r²SCAN run on W on an Al site at the Σ5 (310)[001] symmetric tilt grain boundary of θ-phase CuAl2, area per solute atom of 0.91 nm² (remark: not checked against measurements) finished: segregation energy from a substitutional site in bulk CuAl2 (negative if bound) (most stable site) = -0.55 eV